With DD-RSH-CAM, we obtain for F on the O site in Hg(NO3)(OH) (space group P21/c, monoclinic) (at (0.11, 0.63, 0.9) on a 4e lattice site) a (-/+) transition level above the valence band of 3.89 eV and a (-/+) transition level below the conduction band of 1.97 eV.

Calculations on Mg on the Y site in Y2S3 (space group Pnma, orthorhombic) (4c position, (x, y, z) = (0.01, 0.25, 0.19)) with HSE yield a (-/+) transition level above the valence band of 0.50 eV and a (-/+) transition level below the conduction band of 0.96 eV.

Calculations on F on the C site neighboring P on the C site in 4H-SiC with r²SCAN (remark: F_C–P_C(+4) may not be converged) yield a (2+/4+) transition level above the valence band of -0.18 eV.

With HSE, we obtain for Ni on the Zn site in CdZnSe2 (space group I-42d, tetragonal) a (-/0) acceptor level above the valence band of 1.87 eV and a (-/0) acceptor level below the conduction band of 0.03 eV.